Simulation summary

According to N12-SX, the AlBaGa(100) surface (P4/nmm) (6.7 Å film) has a calculated band-gap energy of 0.00 eV.
According to HSE06 hybrid DFT, substitutional palladium on the gold site in AuFeSb4 (P21/c) (1 in 4) has a density of states within about 0.4 eV of the Fermi energy of 0.277 states/eV per atom.